Computed values

| crystal | functional | barrier height from the adsorbed reactant to the transition state [eV] | transition-state energy referenced to the vapour-phase reactant [eV] |
|---|---|---|---|
| AlH(CH₃)I* dissociating to AlH(CH₃)* + I* on Al/Cu-terminated η2-CuAl(001) (b < c < a) | RPBE//rev-vdW-DF2 | 0.23 | -1.21 |